First-principles data

[GW (G0W0@PBE)] Sn₂Ni₂ZrHf [R3m], (112̄0)-plane biaxial strain: +3%: calculated band gap = 0.53 eV